At the DFT-HSE06 level, Ni2Al (Pnma, no. 62) shows a volume of 11 A^3/atom.

According to DFT-HSE06, a neutral Sc monovacancy (VSc) in YSc2Pt9 (P4/mmm, no. 123) (24-atom simulation cell) has a density of electronic states g(E) within roughly 0.4 eV on either side of the Fermi level of 0.623 states/eV per atom.

According to rVV10, Pt2Ni2CuRu3 (I4mm, no. 107) (remark: doubtful: it includes the strain energy of another functional's geometry) has a ΔH_mix relative to PtNiCu2 (P4mm) and PtNiRu2 (P4mm) of 107.1 meV per atom.

According to DFT-HSE06, SrN (C2/m) has a density of electronic states g(E) within roughly 0.2 eV on either side of the Fermi level of 0.373 states/eV per atom.

According to DFT-r2SCAN, a Bi-on-S substitution (BiS) (site 4 of 5) in ordered Mg0.125Zn0.875S0.625Te0.375 (Cm, no. 8) (1/10 substitution) has a total spin magnetic moment of the cell of 1 μB and a largest atomic spin magnetic moment of 0.218 μB.

At the HISS level, a (110) film of HfAuAg (about 8 Å thick, with Cu for the outermost Ag) shows a calculated electronic band gap of 0.0 eV.

According to MACE-MPA-0 (machine-learned potential), a neutral Ti monovacancy (VTi) (site 2 of 3) in MnTi3C2As2 (P3m1, no. 156) (supercell size: 32 atoms, reference: pure elements) has an E_f of 4.4 eV.

At the DFT-PBEsol level, Zr2Ir6B (111) (Fm-3m, no. 225) (13.9 Å thick layer) shows a surface energy σ of 2.7 J m-2.